r²SCAN gives HfCrB$_{2}$ (space group Amm2, orthorhombic) a B$_{0}$ of 237 GPa.